DFT results

## ScAlB3 (Cmcm)
r2SCAN meta-GGA results
bare Drude plasma energy: 4.77 eV
lowest unscreened intraband plasma energy over electric-field directions: 2.79 eV
energy of the lowest plasmon mode: 20.56 eV
solar energy absorption of an opaque layer: 51 %
visible light transmission (VLT) through a 10 nm film: 35 %
spectral extent of optical hyperbolicity: 0.30 eV

## LiCeNi4 (F-43m)
r2SCAN meta-GGA results
bare Drude plasma energy: 2.74 eV
energy of the lowest plasmon mode: 9.83 eV
plasmonic figure of merit −ε′/ε″ at 633 nm: 0.23
solar energy absorption of an opaque layer: 39 %
visible light transmission (VLT) through a 10 nm film: 21 %
absorptive part ε_2 of the interband dielectric function averaged from 800 to 2500 nm: 49

## Y6Cu5Au (Cmmm)
r2SCAN meta-GGA results
bare Drude plasma energy: 4.62 eV
lowest unscreened intraband plasma energy over electric-field directions: 4.37 eV
energy of the lowest plasmon mode: 12.04 eV
plasmonic figure of merit −ε′/ε″ at 633 nm: 0.64
solar energy absorption of an opaque layer: 38 %
visible light transmission (VLT) through a 10 nm film: 52 %

## LaCoRhAs2 (P4/nmm)
r2SCAN meta-GGA results
bare Drude plasma energy: 4.00 eV
lowest unscreened intraband plasma energy over electric-field directions: 2.66 eV
energy of the lowest plasmon mode: 16.38 eV
solar energy absorption of an opaque layer: 48 %
visible light transmission (VLT) through a 10 nm film: 36 %
spectral extent of optical hyperbolicity: 0.00 eV

## V3Ru3Pt2 (Pmmm)
r2SCAN meta-GGA results
bare Drude plasma energy: 4.93 eV
lowest unscreened intraband plasma energy over electric-field directions: 4.18 eV
energy of the lowest plasmon mode: 12.30 eV
solar energy absorption of an opaque layer: 33 %
visible light transmission (VLT) through a 10 nm film: 9 %
spectral extent of optical hyperbolicity: 0.00 eV

## CaLa2In (P4/mmm)
r2SCAN meta-GGA results
bare Drude plasma energy: 2.90 eV
lowest unscreened intraband plasma energy over electric-field directions: 1.90 eV
energy of the lowest plasmon mode: 10.74 eV
plasmonic figure of merit −ε′/ε″ at 633 nm: 0.28
solar energy absorption of an opaque layer: 40 %
visible light transmission (VLT) through a 10 nm film: 28 %

## La2PdPt6B (R-3m)
r2SCAN meta-GGA results
bare Drude plasma energy: 3.66 eV
lowest unscreened intraband plasma energy over electric-field directions: 3.49 eV
energy of the lowest plasmon mode: 9.24 eV
plasmonic figure of merit −ε′/ε″ at 633 nm: 0.01
solar energy absorption of an opaque layer: 43 %
visible light transmission (VLT) through a 10 nm film: 25 %

## Ba2MgIn3Ge4 (P-4m2)
r2SCAN meta-GGA results
bare Drude plasma energy: 4.56 eV
lowest unscreened intraband plasma energy over electric-field directions: 1.03 eV
energy of the lowest plasmon mode: 11.48 eV
solar energy absorption of an opaque layer: 43 %
visible light transmission (VLT) through a 10 nm film: 20 %
spectral extent of optical hyperbolicity: 0.53 eV

## Ta2CrFe (Cmcm)
r2SCAN meta-GGA results
bare Drude plasma energy: 2.65 eV
lowest unscreened intraband plasma energy over electric-field directions: 2.42 eV
energy of the lowest plasmon mode: 20.95 eV
solar energy absorption of an opaque layer: 39 %
visible light transmission (VLT) through a 10 nm film: 15 %
spectral extent of optical hyperbolicity: 0.00 eV

## Pt9Ga3B4 (P-62c)
r2SCAN meta-GGA results
bare Drude plasma energy: 3.76 eV
lowest unscreened intraband plasma energy over electric-field directions: 2.52 eV
energy of the lowest plasmon mode: 20.89 eV
solar energy absorption of an opaque layer: 46 %
visible light transmission (VLT) through a 10 nm film: 23 %
spectral extent of optical hyperbolicity: 0.00 eV

## YPd (Pnma)
r2SCAN meta-GGA results
bare Drude plasma energy: 3.78 eV
lowest unscreened intraband plasma energy over electric-field directions: 3.11 eV
energy of the lowest plasmon mode: 11.17 eV
plasmonic figure of merit −ε′/ε″ at 633 nm: 0.22
solar energy absorption of an opaque layer: 43 %
visible light transmission (VLT) through a 10 nm film: 34 %

## V2AsN (P6_3/mmc)
r2SCAN meta-GGA results
bare Drude plasma energy: 2.64 eV
lowest unscreened intraband plasma energy over electric-field directions: 2.58 eV
energy of the lowest plasmon mode: 18.87 eV
solar energy absorption of an opaque layer: 42 %
visible light transmission (VLT) through a 10 nm film: 19 %
spectral extent of optical hyperbolicity: 0.00 eV

## Ca3Rh2As3 (Cmcm)
r2SCAN meta-GGA results
bare Drude plasma energy: 3.08 eV
lowest unscreened intraband plasma energy over electric-field directions: 2.16 eV
energy of the lowest plasmon mode: 15.40 eV
solar energy absorption of an opaque layer: 53 %
visible light transmission (VLT) through a 10 nm film: 40 %
spectral extent of optical hyperbolicity: 0.00 eV

## Ca3Rh7B2 (R-3m)
r2SCAN meta-GGA results
bare Drude plasma energy: 3.55 eV
lowest unscreened intraband plasma energy over electric-field directions: 3.08 eV
energy of the lowest plasmon mode: 10.15 eV
plasmonic figure of merit −ε′/ε″ at 633 nm: 0.75
solar energy absorption of an opaque layer: 32 %
visible light transmission (VLT) through a 10 nm film: 31 %

## Y4NiTe2Se (P2/m)
r2SCAN+rVV10 results
bare Drude plasma energy: 2.36 eV
lowest unscreened intraband plasma energy over electric-field directions: 1.98 eV
energy of the lowest plasmon mode: 15.43 eV
solar energy absorption of an opaque layer: 61 %
visible light transmission (VLT) through a 10 nm film: 51 %
spectral extent of optical hyperbolicity: 0.00 eV

## ZrMnNi6 (P4/mmm)
r2SCAN meta-GGA results
bare Drude plasma energy: 3.52 eV
lowest unscreened intraband plasma energy over electric-field directions: 2.33 eV
energy of the lowest plasmon mode: 14.75 eV
solar energy absorption of an opaque layer: 39 %
visible light transmission (VLT) through a 10 nm film: 14 %
spectral extent of optical hyperbolicity: 0.00 eV

## Hf5Ge2Si2 (Cmce)
r2SCAN meta-GGA results
bare Drude plasma energy: 2.78 eV
lowest unscreened intraband plasma energy over electric-field directions: 2.60 eV
energy of the lowest plasmon mode: 18.57 eV
solar energy absorption of an opaque layer: 48 %
visible light transmission (VLT) through a 10 nm film: 28 %
spectral extent of optical hyperbolicity: 0.00 eV

## Pd5Cu2Au (Immm)
r2SCAN meta-GGA results
bare Drude plasma energy: 4.46 eV
lowest unscreened intraband plasma energy over electric-field directions: 3.63 eV
energy of the lowest plasmon mode: 22.34 eV
plasmonic figure of merit −ε′/ε″ at 633 nm: 0.45
solar energy absorption of an opaque layer: 32 %
visible light transmission (VLT) through a 10 nm film: 23 %

## YIrCuSi2 (I-4m2)
r2SCAN meta-GGA results
bare Drude plasma energy: 4.61 eV
lowest unscreened intraband plasma energy over electric-field directions: 4.08 eV
energy of the lowest plasmon mode: 17.19 eV
plasmonic figure of merit −ε′/ε″ at 633 nm: 0.29
solar energy absorption of an opaque layer: 41 %
visible light transmission (VLT) through a 10 nm film: 38 %

## Ba2AuAl7 (P-4m2)
r2SCAN meta-GGA results
bare Drude plasma energy: 3.78 eV
lowest unscreened intraband plasma energy over electric-field directions: 2.36 eV
energy of the lowest plasmon mode: 11.78 eV
solar energy absorption of an opaque layer: 40 %
visible light transmission (VLT) through a 10 nm film: 17 %
spectral extent of optical hyperbolicity: 0.00 eV

## V2MnB2 (Immm)
r2SCAN meta-GGA results
bare Drude plasma energy: 3.35 eV
lowest unscreened intraband plasma energy over electric-field directions: 3.06 eV
energy of the lowest plasmon mode: 23.16 eV
plasmonic figure of merit −ε′/ε″ at 633 nm: 0.06
solar energy absorption of an opaque layer: 41 %
visible light transmission (VLT) through a 10 nm film: 23 %

## Ba2Ag3Ge (Pmm2)
r2SCAN meta-GGA results
bare Drude plasma energy: 2.84 eV
lowest unscreened intraband plasma energy over electric-field directions: 2.31 eV
energy of the lowest plasmon mode: 7.96 eV
plasmonic figure of merit −ε′/ε″ at 633 nm: 0.26
solar energy absorption of an opaque layer: 48 %
visible light transmission (VLT) through a 10 nm film: 37 %

## NP-LaPdSn
r2SCAN meta-GGA results
bare Drude plasma energy: 2.82 eV
lowest unscreened intraband plasma energy over electric-field directions: 2.64 eV
energy of the lowest plasmon mode: 12.45 eV
solar energy absorption of an opaque layer: 50 %
visible light transmission (VLT) through a 10 nm film: 28 %
spectral extent of optical hyperbolicity: 0.00 eV

## Ca2Pt4Ge3 (Cmce)
r2SCAN meta-GGA results
bare Drude plasma energy: 4.10 eV
lowest unscreened intraband plasma energy over electric-field directions: 4.01 eV
energy of the lowest plasmon mode: 13.95 eV
plasmonic figure of merit −ε′/ε″ at 633 nm: 0.43
solar energy absorption of an opaque layer: 38 %
visible light transmission (VLT) through a 10 nm film: 34 %

## La4Pt3Ag (Pmm2)
r2SCAN meta-GGA results
bare Drude plasma energy: 4.56 eV
lowest unscreened intraband plasma energy over electric-field directions: 3.71 eV
energy of the lowest plasmon mode: 11.55 eV
solar energy absorption of an opaque layer: 45 %
visible light transmission (VLT) through a 10 nm film: 38 %
spectral extent of optical hyperbolicity: 0.00 eV

## NbIrP (P-62m)
r2SCAN meta-GGA results
bare Drude plasma energy: 2.17 eV
lowest unscreened intraband plasma energy over electric-field directions: 2.12 eV
energy of the lowest plasmon mode: 23.04 eV
solar energy absorption of an opaque layer: 46 %
visible light transmission (VLT) through a 10 nm film: 22 %
spectral extent of optical hyperbolicity: 0.00 eV

## Sr2RhPtSn4 (Amm2)
r2SCAN meta-GGA results
bare Drude plasma energy: 4.46 eV
lowest unscreened intraband plasma energy over electric-field directions: 3.83 eV
energy of the lowest plasmon mode: 12.89 eV
solar energy absorption of an opaque layer: 47 %
visible light transmission (VLT) through a 10 nm film: 34 %
spectral extent of optical hyperbolicity: 0.00 eV

## YIr2Ga3 (Cmcm)
r2SCAN meta-GGA results
bare Drude plasma energy: 4.53 eV
lowest unscreened intraband plasma energy over electric-field directions: 3.97 eV
energy of the lowest plasmon mode: 15.19 eV
plasmonic figure of merit −ε′/ε″ at 633 nm: 0.16
solar energy absorption of an opaque layer: 44 %
visible light transmission (VLT) through a 10 nm film: 31 %

## CaYZn3 (Cmcm)
r2SCAN meta-GGA results
bare Drude plasma energy: 4.12 eV
lowest unscreened intraband plasma energy over electric-field directions: 2.16 eV
energy of the lowest plasmon mode: 12.17 eV
plasmonic figure of merit −ε′/ε″ at 633 nm: 1.2
solar energy absorption of an opaque layer: 32 %
visible light transmission (VLT) through a 10 nm film: 43 %

## Mg3IrCu2In3 (P-62m)
r2SCAN meta-GGA results
bare Drude plasma energy: 5.04 eV
lowest unscreened intraband plasma energy over electric-field directions: 4.29 eV
energy of the lowest plasmon mode: 12.57 eV
plasmonic figure of merit −ε′/ε″ at 633 nm: 0.64
solar energy absorption of an opaque layer: 29 %
visible light transmission (VLT) through a 10 nm film: 21 %

## MgGe2 (R-3m)
r2SCAN meta-GGA results
bare Drude plasma energy: 4.37 eV
lowest unscreened intraband plasma energy over electric-field directions: 3.74 eV
energy of the lowest plasmon mode: 15.74 eV
onset of interband transitions: 0.41 eV
solar energy absorption of an opaque layer: 53 %
visible light transmission (VLT) through a 10 nm film: 23 %

## Sc4ZnC2Sb (P-6m2)
r2SCAN meta-GGA results
bare Drude plasma energy: 3.76 eV
lowest unscreened intraband plasma energy over electric-field directions: 0.80 eV
energy of the lowest plasmon mode: 13.32 eV
solar energy absorption of an opaque layer: 46 %
visible light transmission (VLT) through a 10 nm film: 34 %
spectral extent of optical hyperbolicity: 0.00 eV